First-principles data

| Formula | Space group | Method | Remark | Energy of formation [eV/atom] |
|---|---|---|---|---|
| Sc2YAlO6 | R3 | MACE-MPA-0 (machine-learned potential) | - | -3.50 |
| Sn4Si3C | Pm | DFT-PBE | - | 0.27 |
| tetragonal La$_4$FeRu$_3$Si$_4$ | I$\bar{4}$2m | MS2 | doubtful: it includes the strain energy of another functional's geometry | -0.66 |
| InGa4PSb4 | R3m | vdW-DF-cx | doubtful: it includes the strain energy of another functional's geometry | -0.08 |
| TiWAl2Co2 | C2221 | DFT-PBE | - | -0.33 |
| trigonal Sn$_2$Ge$_5$C | P3m1 | DFT-PBE | doubtful: it includes the strain energy of another functional's geometry | 0.48 |
| AuCu3In2 | P-6m2 | DFT-PBEsol | - | 0.06 |
| trigonal InAlPAs | P3m1 | r²SCAN+D3(BJ) | doubtful: it includes the strain energy of another functional's geometry | -0.49 |